Simulation summary

We ran r²SCAN+SOC on Pt substituting for Cu in Sc4AgCu2Zn (R-3m) (1 in 8) and found that its substitution energy E_sub is -2.33 eV.
We ran PBEsol on Ga6Mg5Zn (001) (Immm, no. 71) (6.3 Å film) and found that its D(E) averaged from about 0.2 eV below to about 0.2 eV above EF is 0.504 states/eV per atom.
When an oxygen-on-fluorine substitution in CdF6GaIn (P312, no. 149) (1 in 18) is calculated with HSE06 (remark: doubtful: the result may have an error that comes from the set-up or the analysis), the largest on-site spin moment is 0.162 μB.
We ran r2SCAN on Hf4Se5TaTe5 (P3m1, no. 156) (remark: doubtful: the cell's symmetry or starting geometry may have kept it from a lower structure) and found that its D(E) averaged from about 0.4 eV below to about 0.4 eV above EF is 0.273 states/eV per atom.
When Ru5V4Zr (P4/mmm, no. 123) is calculated with r2SCAN, the D(E) averaged from about 0.4 eV below to about 0.4 eV above EF is 1.067 states/eV per atom.
We ran PET-OMAD-S (machine-learned potential) on Ge4MoRu3 (R3, no. 146) and found that its heat of formation is -0.27 eV per atom.
We ran r2SCAN on Ag3Au2Pd2 (110) (C2/m, no. 12) (11.0 Å film) and found that its D(E) averaged from about 0.2 eV below to about 0.2 eV above EF is 0.300 states/eV per atom.
We ran HISS on Fe2MnNi2 (0001) (R-3m, no. 166) (12.0 Å film) (remark: doubtful: the cells may be in different spin or electronic states, so their differences needn't come from the stated change) and found that its D(E) averaged from about 0.2 eV below to about 0.2 eV above EF is 0.164 states/eV per atom and its spin polarization around the Fermi energy is 18.76 %.